Computed values

With DFT-HSE06, we obtain for near-interface As_Si in the Si4O5N2/Si(001) system (1.6 Å from interface 2 in a-Si4O5N2, coordinated by 1 N and 3 O) (remark: one site in one model; includes a wider rearrangement of the stack; this method missed its lab check) a vertical level above valence band of Si (charge -1 to 0) of 0.69 eV, a relaxation energy after the vertical transition (charge -1 to 0) of 0.42 eV and a mass-weighted displacement ΔQ between the charge states (0/-1) of 2.7 amu^½ Å.